Relaxed structures from a DFT study of these cases:
- HfCl4 adsorbed on a full inhibitor layer of octylphosphonic acid (bound by OctPO3H2 + OH* → PC8H17O3* + H* + H2O; 5.0 per nm²) on amorphous HfO2 with 6.7 OH per nm²
- the reaction [C8H17O3P]* + HfCl4 → Cl* + [C8H17O3P]HfCl3* at a full inhibitor layer of octylphosphonic acid (bound by OctPO3H2 + OH* → PC8H17O3* + H* + H2O; 5.0 per nm²) on amorphous HfO2 with 6.7 OH per nm²
- the reaction HfCl4 → HfCl3* + Cl* at a full inhibitor layer of octylphosphonic acid (bound by OctPO3H2 + OH* → PC8H17O3* + H* + H2O; 5.0 per nm²) on amorphous HfO2 with 6.7 OH per nm²
- the reaction O-H* + HfCl4 → O-HfCl3* + HCl at a full inhibitor layer of octylphosphonic acid (bound by OctPO3H2 + OH* → PC8H17O3* + H* + H2O; 5.0 per nm²) on amorphous HfO2 with 6.7 OH per nm²
- HfCl4 adsorbed on a full inhibitor layer of octylphosphonic acid (bound by OctPO3H2 + OH* → PC8H17O3* + H* + H2O; 5.0 per nm²), less one molecule per cell, on amorphous HfO2 with 6.7 OH per nm²
- the reaction O-H* + HfCl4 → O-HfCl3* + HCl at a full inhibitor layer of octylphosphonic acid (bound by OctPO3H2 + OH* → PC8H17O3* + H* + H2O; 5.0 per nm²), less one molecule per cell, on amorphous HfO2 with 6.7 OH per nm²
- the reaction [C8H17O3P]H* + HfCl4 → [C8H17O3P]HfCl3* + HCl at a full inhibitor layer of octylphosphonic acid (bound by OctPO3H2 + OH* → PC8H17O3* + H* + H2O; 5.0 per nm²), less one molecule per cell, on amorphous HfO2 with 6.7 OH per nm²

They can include metastable forms and reference structures, such as a clean host or a free molecule. Learned potentials proposed many of the starting structures, and made any amorphous part.

A slab (C48Cl4H116Hf29O75P6), relaxed in r2SCAN+rVV10 with the first 49 atoms held:
278
Lattice="11.0452 0 0 -0.3012 10.8186 0 0 0 40" pbc="T T F"
H 3.936 6.808 6
O 4.147 7.473 6.655
H 0.503 1.544 7.021
H 2.618 3.776 7.005
O 1.034 0.885 7.479
O 1.971 3.436 7.627
H 6.892 8.544 7.691
O 1.544 9.102 7.87
O 9.528 8.735 8.066
Hf 3.057 7.979 8.209
H 4.377 10.627 8.22
O 2.018 6.307 8.3
O 4.565 9.685 8.312
O 6.901 8.257 8.61
Hf -0.088 9.996 8.559
O 10.165 4.413 8.75
Hf 2.333 1.742 8.914
O 4.261 1.958 8.916
Hf 1.026 4.792 8.981
H 6.879 6.044 8.958
O 9.872 0.572 9.287
O 6.962 5.309 9.578
O 7.571 2.533 9.751
Hf 8.725 8.243 9.782
O 1.72 0.124 9.932
Hf 5.617 9.168 10.042
O 1.548 3.061 10.13
Hf 8.717 4.309 10.109
O 3.958 7.954 10.117
Hf 5.618 2.347 10.356
O 9.403 6.454 10.389
O 10.53 9.066 10.431
O 5.564 0.263 10.567
Hf 8.797 1.012 10.78
O 7.66 9.826 10.836
O 0.983 5.385 10.872
O 5.046 4.194 10.951
O 6.887 7.56 10.973
O 9.74 2.813 11.216
Hf 6.206 5.764 11.69
O 1.466 8.172 11.661
Hf 0.733 10.249 11.7
Hf -0.152 6.857 11.828
Hf 0.517 3.438 11.92
O 7.726 4.499 11.956
O 4.279 2.079 12.061
O 6.846 1.814 12.203
Hf 3.387 7.977 12.179
O 5.192 9.052 12.168
O 9.959 0.199 12.244
O 1.026 1.487 12.416
O 4.208 6.104 12.376
O 2.772 10.087 12.532
O 10.28 5.034 12.564
Hf 5.291 0.358 12.729
Hf 4.011 3.95 12.735
O 9.403 8.115 12.715
Hf 7.376 8.674 12.73
O 2.101 3.978 13.174
O 6.841 6.842 13.428
O 6.758 10.421 13.475
Hf 7.378 3.124 13.653
O 0.418 9.936 13.7
Hf 10.684 1.09 13.946
O 5.634 4.286 13.872
O 0.347 6.867 13.962
O -0.064 3.152 14.171
O 8.778 1.776 14.285
O 2.941 8.012 14.294
O 4.229 0.197 14.491
Hf 10.123 5.143 14.542
Hf 10.092 8.548 14.65
Hf 2.249 9.87 14.619
O 6.289 1.621 14.669
O 8.155 4.762 14.724
O 7.917 8.753 14.826
H 4.626 7.191 14.982
O 3.855 2.933 15.175
Hf 1.801 3.477 15.222
Hf 7.845 0.158 15.261
O 1.443 1.218 15.27
O 3.027 5.313 15.334
O 9.604 10.505 15.292
Hf 7.399 6.769 15.447
O 5.256 6.708 15.544
O 9.441 6.829 15.57
O 0.606 4.998 15.804
Hf 1.698 6.822 15.818
O 0.777 8.687 15.843
Hf 4.852 4.715 15.899
Hf 4.852 1.278 16.064
H 1.28 1.089 16.22
O 6.238 3.066 16.643
O 5.94 10.651 16.587
O 2.945 10.393 16.66
H 9.976 10.306 16.798
O 6.669 5.347 16.981
O 8.456 1.12 17.106
O 2.052 3.093 17.25
O 7.306 7.893 17.21
O 3.1 7.952 17.155
O 8.672 3.876 17.392
P 7.186 3.952 17.513
H 6.239 10.323 17.502
O 10.783 2.015 17.707
H 0.669 9.178 17.705
O 4.08 4.439 17.791
O 1.104 6.438 17.778
P 2.791 9.305 17.775
O 10.005 10.42 17.795
O 4.131 1.913 17.934
P 9.643 1.006 18.034
H 9.285 5.179 17.963
H 10.882 2.929 18.144
P 3.273 3.172 18.158
O 9.715 6.024 18.334
O 1.342 9.382 18.38
P 7.111 8.277 18.671
P 0.177 5.72 18.759
O 6.787 9.733 18.858
O 0.285 4.241 18.95
H 8.935 7.193 19.018
H 4.889 7.428 19.04
H 3.899 0.124 19.145
H 6.107 6.194 19.111
H 4.776 9.668 19.091
H 6.582 2.551 19.242
C 6.708 3.641 19.219
C 3.708 9.855 19.203
H 5.71 4.054 19.366
C 5.88 7.206 19.446
O 8.439 7.937 19.458
H 8.1 1.037 19.753
C 9.191 1.073 19.757
C 2.937 3.306 19.91
H 8.694 3.865 20.057
H 2.568 4.321 20.078
H 0.143 7.656 20.132
H 9.341 9.804 20.061
H 9.504 2.041 20.157
H 1 2.43 20.168
H 2.314 1.271 20.333
C 7.658 4.08 20.332
C 0.462 6.619 20.286
H 3.933 3.246 20.37
H 1.555 6.661 20.367
H 7.609 5.165 20.467
C 2.006 2.296 20.568
C 3.184 9.365 20.553
H 2.098 9.485 20.597
C 9.408 10.734 20.619
H 3.376 8.295 20.667
H 10.763 0.07 20.866
C 5.921 7.272 20.974
H 5.147 5.278 21.198
H 6.949 7.089 21.306
H 5.679 8.282 21.317
H 7.29 2.293 21.473
H 3.951 6.517 21.481
H 7.505 10.541 21.55
H 3.848 0.368 21.639
C 7.289 3.377 21.636
H 0.036 4.939 21.558
C -0.13 6.023 21.555
H 9.829 6.169 21.57
C 5.004 6.262 21.658
C 3.808 10.125 21.72
H 4.902 10.087 21.66
H 6.255 3.631 21.901
C 8.552 10.619 21.871
C 1.996 2.503 22.08
H 8.847 8.509 22.167
H 1.749 3.551 22.298
H 1.242 0.547 22.542
H 8.924 0.723 22.464
H 0.005 1.783 22.46
H 3.008 2.348 22.478
H 9.221 3.399 22.602
H 1.594 6.57 22.709
C 1.026 1.589 22.811
C 8.188 3.701 22.82
C 0.501 6.64 22.797
H 0.273 7.713 22.83
C 8.867 9.428 22.765
H 8.223 4.788 22.971
H 3.589 8.521 23.136
H 2.242 9.632 23.109
C 3.338 9.587 23.064
C 5.261 6.158 23.156
H 9.883 9.52 23.169
H 6.308 5.873 23.32
H 4.504 4.164 23.419
H 6.861 9.2 23.481
H 5.148 7.147 23.619
H 3.306 5.412 23.678
C 4.358 5.158 23.863
C 7.864 9.335 23.908
H 7.775 1.935 23.981
H 0.296 4.906 24.041
C 7.705 3.024 24.097
C 0.064 5.978 24.092
H 3.985 0.576 24.179
H 6.635 3.237 24.229
H 10.019 6.043 24.192
H 5.013 10.259 24.244
C 1.079 1.729 24.326
C 3.919 10.325 24.262
H 8.074 7.255 24.435
H 7.836 10.3 24.435
H 0.784 2.745 24.616
H 2.116 1.611 24.664
H 0.195 10.523 24.724
H 10.204 0.837 24.753
C 8.122 8.236 24.926
C 0.209 0.712 25.05
H 9.524 3.293 25.232
H 1.812 6.532 25.221
C 0.72 6.574 25.33
H 9.142 8.331 25.322
C 8.445 3.457 25.353
C 4.599 5.076 25.365
H 0.468 7.641 25.4
H 8.324 4.54 25.484
H 4.068 3.01 25.573
H 5.668 4.913 25.556
H 2.304 9.804 25.589
C 3.402 9.791 25.591
H 6.113 8.123 25.683
H 3.684 8.733 25.69
H 2.73 4.114 25.81
H 4.356 6.041 25.83
C 3.794 3.968 26.032
C 7.125 8.279 26.078
H 8.21 1.673 26.532
H 0.563 4.798 26.528
H 7.127 9.288 26.508
C 0.328 0.791 26.565
C 7.955 2.738 26.605
H 6.859 2.779 26.633
C 0.314 5.864 26.614
H 3.876 0.786 26.73
H 10.268 5.905 26.726
H 1.389 0.77 26.841
H 7.391 6.244 26.771
C 3.911 10.563 26.801
H 5.006 10.597 26.774
H 10.987 1.755 26.915
H 10.73 9.5 26.942
H 9.272 10.488 27.047
C 7.415 7.261 27.17
C 10.344 10.472 27.264
C 4 3.894 27.539
H 8.406 7.424 27.604
H 2.059 6.478 27.704
H 5.052 3.722 27.784
C 8.52 3.324 27.891
H 9.612 3.282 27.904
C 0.975 6.431 27.862
H 3.418 3.085 27.986
H 8.236 4.373 28
H 3.699 4.826 28.023
H 6.683 7.316 27.98
H 0.649 7.468 28.009
C 3.444 9.958 28.118
H 3.83 8.941 28.237
H 2.352 9.898 28.157
H 10.482 10.528 28.347
H 8.158 2.789 28.771
H 1.035 4.587 28.997
H 3.778 10.543 28.976
C 0.669 5.611 29.108
Cl 6.97 10.664 29.134
H 10.637 5.557 29.284
H 1.132 6.038 30
Cl 9.76 8.418 30.396
Cl 10.368 1.381 30.71
Hf 8.627 10.4 30.715
Cl 7.615 10.312 32.776

A slab (C48Cl4H116Hf29O75P6), relaxed in r2SCAN+rVV10 with the first 49 atoms held:
278
Lattice="11.0452 0 0 -0.3012 10.8186 0 0 0 40" pbc="T T F"
H 3.936 6.808 6
O 4.147 7.473 6.655
H 0.503 1.544 7.021
H 2.618 3.776 7.005
O 1.034 0.885 7.479
O 1.971 3.436 7.627
H 6.892 8.544 7.691
O 1.544 9.102 7.87
O 9.528 8.735 8.066
Hf 3.057 7.979 8.209
H 4.377 10.627 8.22
O 2.018 6.307 8.3
O 4.565 9.685 8.312
O 6.901 8.257 8.61
Hf -0.088 9.996 8.559
O 10.165 4.413 8.75
Hf 2.333 1.742 8.914
O 4.261 1.958 8.916
Hf 1.026 4.792 8.981
H 6.879 6.044 8.958
O 9.872 0.572 9.287
O 6.962 5.309 9.578
O 7.571 2.533 9.751
Hf 8.725 8.243 9.782
O 1.72 0.124 9.932
Hf 5.617 9.168 10.042
O 1.548 3.061 10.13
Hf 8.717 4.309 10.109
O 3.958 7.954 10.117
Hf 5.618 2.347 10.356
O 9.403 6.454 10.389
O 10.53 9.066 10.431
O 5.564 0.263 10.567
Hf 8.797 1.012 10.78
O 7.66 9.826 10.836
O 0.983 5.385 10.872
O 5.046 4.194 10.951
O 6.887 7.56 10.973
O 9.74 2.813 11.216
Hf 6.206 5.764 11.69
O 1.466 8.172 11.661
Hf 0.733 10.249 11.7
Hf -0.152 6.857 11.828
Hf 0.517 3.438 11.92
O 7.726 4.499 11.956
O 4.279 2.079 12.061
O 6.846 1.814 12.203
Hf 3.387 7.977 12.179
O 5.192 9.052 12.168
O 9.956 0.2 12.245
O 1.024 1.489 12.412
O 4.208 6.102 12.375
O 2.776 10.089 12.533
O 10.276 5.031 12.558
Hf 5.282 0.354 12.734
Hf 4.009 3.951 12.734
O 9.401 8.115 12.71
Hf 7.375 8.674 12.728
O 2.101 3.98 13.181
O 6.837 6.844 13.427
O 6.755 10.421 13.474
Hf 7.375 3.124 13.651
O 0.419 9.941 13.698
Hf 10.685 1.095 13.94
O 5.632 4.289 13.871
O 0.338 6.861 13.954
O -0.067 3.157 14.167
O 8.773 1.776 14.292
O 2.948 8.004 14.296
O 4.238 0.163 14.515
Hf 10.121 5.143 14.537
Hf 10.098 8.537 14.644
Hf 2.242 9.85 14.629
O 6.278 1.615 14.658
O 8.152 4.768 14.715
O 7.917 8.754 14.822
H 4.622 7.199 14.987
O 3.855 2.937 15.173
Hf 1.798 3.485 15.228
Hf 7.842 0.154 15.257
O 1.442 1.235 15.259
O 9.605 10.499 15.278
O 3.022 5.318 15.353
Hf 7.4 6.773 15.444
O 5.253 6.716 15.55
O 9.441 6.828 15.576
O 0.595 4.999 15.813
O 0.783 8.678 15.822
Hf 4.853 4.723 15.898
Hf 1.689 6.825 15.854
Hf 4.85 1.286 16.059
H 1.299 1.098 16.21
O 6.254 3.071 16.62
O 5.949 10.673 16.604
O 2.867 10.416 16.685
H 10.025 10.358 16.692
O 6.675 5.352 16.98
O 8.506 1.087 17.109
O 7.319 7.906 17.205
O 3.048 7.972 17.175
O 2.08 3.104 17.258
O 8.682 3.881 17.368
P 7.198 3.954 17.497
H 6.259 10.351 17.515
O 10.802 2.101 17.636
O 10.156 10.484 17.696
O 4.11 4.442 17.801
O 1.137 6.381 17.818
P 2.744 9.326 17.8
O 4.156 1.917 17.939
P 9.731 1.043 17.99
H 9.307 5.158 17.966
H 0.543 9.653 17.994
H 10.94 2.994 18.146
P 3.301 3.177 18.166
O 9.742 5.99 18.364
O 1.344 9.405 18.501
P 7.161 8.291 18.67
P 0.199 5.674 18.792
O 6.837 9.744 18.869
O 0.293 4.19 18.978
H 8.985 7.196 19
H 4.809 9.625 19.01
H 3.967 0.106 19.147
H 6.193 6.195 19.107
H 4.958 7.414 19.075
H 6.594 2.524 19.199
C 6.731 3.614 19.202
C 3.755 9.834 19.181
H 5.739 4.034 19.367
O 8.513 7.964 19.423
C 5.959 7.2 19.461
H 8.239 1.047 19.75
C 9.33 1.074 19.726
C 2.973 3.299 19.921
H 8.725 3.797 20.029
H 9.495 9.799 19.971
H 9.662 2.032 20.136
H 2.578 4.301 20.102
H 1.061 2.376 20.209
H 0.14 7.578 20.212
H 2.403 1.242 20.306
C 7.693 4.012 20.319
C 0.494 6.548 20.335
H 3.974 3.263 20.371
H 1.587 6.623 20.388
H 7.654 5.093 20.489
C 2.08 2.253 20.578
C 3.298 9.338 20.553
H 2.214 9.45 20.647
C 9.561 10.716 20.551
H 3.502 8.269 20.655
H 10.917 0.052 20.797
C 6.025 7.239 20.989
H 5.248 5.243 21.186
H 7.058 7.049 21.3
H 7.306 2.193 21.399
H 5.791 8.243 21.355
H 4.062 6.481 21.51
H 7.668 10.463 21.486
H 3.991 0.34 21.628
C 7.327 3.27 21.601
H 0.152 4.825 21.576
C -0.042 5.903 21.607
H 5.057 10.074 21.585
H 9.913 6.016 21.658
C 5.116 6.219 21.666
C 3.966 10.099 21.693
C 8.714 10.561 21.805
H 6.3 3.532 21.885
C 2.107 2.413 22.097
H 9.067 8.457 22.057
H 9.069 0.657 22.411
H 1.848 3.448 22.354
H 1.399 0.429 22.515
H 0.141 1.647 22.513
H 3.133 2.266 22.46
H 9.266 3.216 22.551
H 1.699 6.489 22.717
C 9.069 9.365 22.673
C 1.175 1.457 22.826
C 8.241 3.529 22.79
C 0.608 6.504 22.849
H 0.333 7.562 22.934
H 8.299 4.607 22.988
H 3.807 8.482 23.101
C 3.555 9.549 23.051
H 10.086 9.478 23.068
H 2.461 9.592 23.14
C 5.397 6.087 23.157
H 6.45 5.809 23.298
H 4.654 4.084 23.394
H 7.078 9.063 23.406
H 5.284 7.067 23.639
H 3.459 5.32 23.712
C 8.082 9.218 23.823
H 7.773 1.723 23.869
C 4.516 5.067 23.863
C 7.751 2.807 24.04
H 0.559 4.723 24.046
C 0.257 5.775 24.137
H 4.251 0.525 24.167
H 6.694 3.056 24.199
H 5.272 10.196 24.186
C 4.178 10.272 24.236
C 1.27 1.553 24.342
H 10.215 5.763 24.274
H 8.411 7.138 24.265
H 8.032 10.165 24.378
H 2.316 1.433 24.651
H 0.978 2.56 24.666
H 10.417 0.616 24.76
C 8.393 8.096 24.8
H 0.433 10.332 24.759
C 0.421 0.52 25.069
H 9.594 2.946 25.163
H 2.003 6.418 25.226
H 9.4 8.237 25.213
C 8.524 3.145 25.305
C 4.8 4.954 25.356
C 0.915 6.378 25.372
H 4.353 2.866 25.532
H 8.447 4.224 25.491
H 5.879 4.821 25.515
H 0.593 7.421 25.486
H 6.392 7.797 25.525
H 2.591 9.735 25.586
C 3.689 9.731 25.573
H 3.982 8.676 25.667
H 2.979 3.911 25.814
H 4.538 5.898 25.853
C 7.382 8.022 25.938
C 4.051 3.804 26.015
H 8.269 1.321 26.417
H 7.298 9.007 26.409
H 6.918 2.425 26.536
C 8.014 2.383 26.524
H 0.923 4.558 26.513
H 7.883 5.998 26.538
C 0.517 0.631 26.584
C 0.606 5.601 26.645
H 4.181 0.735 26.69
H 10.565 5.564 26.799
C 4.206 10.51 26.774
H 5.302 10.534 26.75
H 1.574 0.613 26.877
H 0.134 1.609 26.896
C 7.749 6.985 26.986
H 9.452 10.334 27.021
H -0.124 9.361 27.055
C 10.507 10.342 27.307
C 4.289 3.713 27.515
H 8.684 7.246 27.491
H 5.353 3.6 27.74
H 2.344 6.317 27.685
H 6.961 6.877 27.739
C 8.557 2.919 27.842
H 9.65 2.921 27.852
C 1.276 6.17 27.889
H 3.763 2.865 27.959
H 8.232 3.95 28.006
H 3.944 4.618 28.02
H 0.869 7.166 28.098
H 2.637 9.896 28.14
C 3.73 9.922 28.095
H 4.084 8.895 28.209
H 10.555 10.457 28.392
H 8.217 2.324 28.692
H 1.56 4.294 28.933
H 4.087 10.498 28.951
C 1.101 5.271 29.105
H 0.042 5.104 29.315
Cl 7.236 9.739 29.293
Cl 5.005 6.704 29.947
H 1.555 5.701 29.999
Cl 8.742 6.477 30.546
Hf 6.898 7.859 30.584
Cl 6.585 8.556 32.75

A slab (C48Cl4H116Hf29O75P6), relaxed in r2SCAN+rVV10 with the first 49 atoms held:
278
Lattice="11.0452 0 0 -0.3012 10.8186 0 0 0 40" pbc="T T F"
H 3.936 6.808 6
O 4.147 7.473 6.655
H 0.503 1.544 7.021
H 2.618 3.776 7.005
O 1.034 0.885 7.479
O 1.971 3.436 7.627
H 6.892 8.544 7.691
O 1.544 9.102 7.87
O 9.528 8.735 8.066
Hf 3.057 7.979 8.209
H 4.377 10.627 8.22
O 2.018 6.307 8.3
O 4.565 9.685 8.312
O 6.901 8.257 8.61
Hf -0.088 9.996 8.559
O 10.165 4.413 8.75
Hf 2.333 1.742 8.914
O 4.261 1.958 8.916
Hf 1.026 4.792 8.981
H 6.879 6.044 8.958
O 9.872 0.572 9.287
O 6.962 5.309 9.578
O 7.571 2.533 9.751
Hf 8.725 8.243 9.782
O 1.72 0.124 9.932
Hf 5.617 9.168 10.042
O 1.548 3.061 10.13
Hf 8.717 4.309 10.109
O 3.958 7.954 10.117
Hf 5.618 2.347 10.356
O 9.403 6.454 10.389
O 10.53 9.066 10.431
O 5.564 0.263 10.567
Hf 8.797 1.012 10.78
O 7.66 9.826 10.836
O 0.983 5.385 10.872
O 5.046 4.194 10.951
O 6.887 7.56 10.973
O 9.74 2.813 11.216
Hf 6.206 5.764 11.69
O 1.466 8.172 11.661
Hf 0.733 10.249 11.7
Hf -0.152 6.857 11.828
Hf 0.517 3.438 11.92
O 7.726 4.499 11.956
O 4.279 2.079 12.061
O 6.846 1.814 12.203
Hf 3.387 7.977 12.179
O 5.192 9.052 12.168
O 9.961 0.204 12.233
O 1.03 1.488 12.413
O 4.211 6.101 12.377
O 2.772 10.08 12.526
O 10.28 5.036 12.564
Hf 5.299 0.357 12.729
Hf 4.011 3.951 12.732
O 9.406 8.116 12.738
Hf 7.385 8.67 12.731
O 2.103 3.977 13.176
O 6.834 6.834 13.423
O 6.774 10.422 13.465
Hf 7.372 3.12 13.653
O 0.418 9.926 13.697
Hf 10.675 1.087 13.944
O 5.625 4.273 13.887
O 0.348 6.86 13.977
O -0.065 3.153 14.169
O 8.772 1.798 14.31
O 2.945 8.002 14.295
O 4.221 0.196 14.478
Hf 10.125 5.153 14.543
Hf 2.248 9.861 14.609
O 6.278 1.612 14.661
O 8.152 4.769 14.721
Hf 10.085 8.579 14.69
O 7.895 8.735 14.838
H 4.623 7.159 14.987
O 3.845 2.917 15.191
Hf 1.795 3.463 15.216
O 9.579 10.517 15.238
Hf 7.861 0.146 15.253
O 1.432 1.207 15.267
O 3.024 5.298 15.346
Hf 7.393 6.745 15.425
O 5.254 6.674 15.548
O 9.436 6.834 15.593
O 0.602 4.98 15.805
Hf 1.687 6.806 15.815
O 0.795 8.683 15.842
Hf 4.845 4.688 15.912
Hf 4.843 1.26 16.058
H 1.226 1.053 16.206
O 2.983 10.362 16.645
O 5.935 10.635 16.572
O 6.231 3.025 16.66
O 6.689 5.307 16.991
O 8.473 0.98 17.179
O 3.083 7.922 17.182
O 7.205 7.881 17.192
O 2.008 3.051 17.257
O 8.679 3.789 17.384
P 7.196 3.905 17.514
H 6.216 10.319 17.482
H 0.677 9.237 17.588
O 10.889 1.54 17.84
O 4.05 4.398 17.792
O 1.062 6.417 17.775
P 2.781 9.292 17.765
O 4.098 1.877 17.936
H 9.275 5.108 17.981
O 9.821 10.06 18.012
P 9.588 0.712 18.146
H 10.92 2.497 18.104
P 3.238 3.133 18.157
O 1.312 9.422 18.313
O 9.684 5.955 18.371
H 9.35 9.369 18.539
P 7.099 8.266 18.648
P 0.17 5.664 18.764
H 8.976 7.183 18.923
O 6.775 9.71 18.885
O 0.29 4.193 18.953
H 4.966 7.369 19.149
H 4.74 9.624 19.125
H 3.874 0.094 19.175
C 6.713 3.612 19.226
H 6.206 6.154 19.201
C 3.673 9.823 19.219
H 6.583 2.523 19.26
O 8.55 8.023 19.294
H 5.715 4.031 19.361
C 5.977 7.17 19.524
H 8.005 0.901 19.838
C 9.093 0.983 19.846
C 2.933 3.292 19.916
H 9.365 2.009 20.106
H 8.692 3.828 20.093
H 2.587 4.318 20.069
H 0.169 7.629 20.105
H 0.985 2.484 20.276
H 3.94 3.224 20.349
C 7.653 4.057 20.345
C 0.452 6.584 20.281
H 2.269 1.284 20.411
H 1.545 6.596 20.382
H 7.618 5.144 20.463
C 3.112 9.313 20.548
H 9.293 9.79 20.469
C 2.002 2.323 20.635
H 3.288 8.238 20.644
H 2.027 9.446 20.567
C 9.361 10.803 20.861
H 10.723 0.184 21.039
C 6.064 7.293 21.046
H 5.215 5.345 21.376
H 7.09 7.07 21.364
H 5.879 8.328 21.35
H 7.277 2.301 21.533
C 10.868 6.031 21.549
H 9.78 6.169 21.522
H -0.004 4.949 21.6
H 4.068 6.646 21.563
H 3.793 0.295 21.663
C 7.253 3.39 21.659
C 3.717 10.043 21.744
H 4.812 9.972 21.721
C 5.105 6.359 21.776
H 6.206 3.632 21.881
H 7.5 10.781 21.906
C 2.067 2.571 22.141
C 8.868 0.012 22.16
H 1.878 3.637 22.334
H 3.087 2.38 22.501
H 8.804 8.73 22.54
H 0.062 1.957 22.61
H 1.25 0.671 22.727
H 9.016 0.965 22.684
H 9.144 3.454 22.7
H 1.502 6.633 22.738
C 0.406 6.704 22.785
H 0.176 7.777 22.761
C 1.084 1.734 22.944
C 8.105 3.775 22.858
H 8.145 4.869 22.945
C 3.192 9.517 23.073
H 2.097 9.603 23.09
C 8.885 9.673 23.097
H 3.402 8.442 23.153
C 5.324 6.334 23.283
H 9.924 9.74 23.444
H 6.351 6.006 23.494
H 4.432 4.405 23.609
H 5.248 7.354 23.684
H 3.32 5.741 23.811
H 6.907 9.602 23.899
C 4.35 5.422 24.017
H 7.594 2.086 24.093
H 0.155 5.028 24.099
C -0.074 6.102 24.093
H 3.875 0.496 24.19
C 7.568 3.182 24.155
H 9.878 6.175 24.155
H 6.507 3.447 24.253
C 7.934 9.641 24.284
H 4.866 10.138 24.275
C 3.774 10.239 24.281
C 1.186 1.959 24.447
H 0.973 3.011 24.676
H 8.085 7.532 24.684
H 2.221 1.789 24.769
H 8.011 10.584 24.842
H 0.459 0.015 25.01
H 10.263 1.254 24.979
H 1.641 6.72 25.239
C 8.14 8.477 25.241
C 0.263 1.066 25.262
H 9.377 3.419 25.312
C 0.546 6.756 25.319
H 0.284 7.823 25.336
C 8.305 3.641 25.404
H 8.236 4.734 25.482
C 4.577 5.381 25.522
C 3.231 9.727 25.608
H 2.134 9.789 25.605
H 5.631 5.147 25.722
H 9.148 8.523 25.673
H 3.466 8.658 25.707
H 3.908 3.368 25.838
H 4.406 6.381 25.946
H 6.105 8.39 25.921
H 2.644 4.569 25.998
C 3.695 4.367 26.238
C 7.108 8.462 26.361
H 7.881 1.916 26.612
H 0.413 5.043 26.609
C 0.115 6.101 26.623
H 3.796 0.716 26.743
C 7.76 3.005 26.678
H 6.678 3.18 26.729
H 10.065 6.1 26.689
C 0.428 1.256 26.764
H 7.285 6.359 26.836
H 4.867 10.448 26.803
C 3.771 10.476 26.82
H 7.14 9.424 26.886
H 1.478 1.086 27.029
H 0.218 2.302 27.017
H 9.526 0.494 27.349
C 7.316 7.324 27.348
H 10.507 10.101 27.367
C 10.582 0.332 27.582
C 3.888 4.369 27.749
H 1.785 6.86 27.74
H 8.29 7.402 27.841
H 9.506 3.353 27.92
C 8.427 3.528 27.943
C 0.698 6.77 27.86
H 0.318 7.797 27.927
H 4.925 4.144 28.014
H 8.275 4.605 28.047
H 6.543 7.303 28.121
C 3.26 9.899 28.134
H 3.251 3.628 28.237
H 3.647 5.348 28.173
H 2.166 9.894 28.161
H 3.593 8.864 28.26
H 10.714 0.486 28.655
H 8.03 3.046 28.838
H 3.614 10.471 28.994
H 0.802 5.006 29.111
C 0.38 6.014 29.142
Cl 6.918 0.322 29.225
H 10.345 5.915 29.28
H 0.784 6.519 30.022
Cl 9.304 8.756 30.368
Hf 7.216 9.606 30.834
Cl 5.65 7.92 30.931
Cl 7.287 10.669 32.87
